Simulation summary

Q: What does rev-vdW-DF2 give for tetragonal CuSnO2 (No. 99) ((001) plane strained biaxially by +1%)?
A: The strain normal to the (001) plane is -2.501 %.

Task: estimate the PBEsol result for Li2Ag3 (I4/mmm) (+2.4% biaxial strain in the (001) plane).
Answer: strain normal to the (001) plane -2.418 %

Q: What does PBEsol give for CeAlSn (I41md) (-0.8% biaxial strain in the (001) plane)?
A: The strain normal to the (001) plane is 0.634 %.

Q: What does PBEsol give for C16 Al2Cu ((001) plane strained biaxially by +2%)?
A: The strain normal to the (001) plane is -1.269 %.

Task: estimate the PBE result for tetragonal BaTiO3 (P4mm) (-1% biaxial strain in the (001) plane).
Answer: strain normal to the (001) plane 2.046 %

Q: What does PBEsol give for chalcopyrite AgInSe2 (No. 122) ((001) plane strained biaxially by -2%)?
A: The strain normal to the (001) plane is 2.979 %.

Task: estimate the PBEsol result for AgNbO3 (P4/mbm) (-1% biaxial strain in the (001) plane).
Answer: strain normal to the (001) plane 0.482 %

Task: estimate the PBEsol result for CeLaCo2Si2 (P4mm) (-0.5% biaxial strain in the (001) plane).
Answer: strain normal to the (001) plane 0.620 %